Calculated properties

Crystal; Symmetry; System; Theory; Remark; MLIP energy of adjacent coadsorbed H2O fragments (MLIP-relaxed structures) [eV]
TiNb2C2; R-3m; (0001) surface; PET-MAD, on structures that it relaxed and DFT didn't; on (0001), next to Nb; -2.75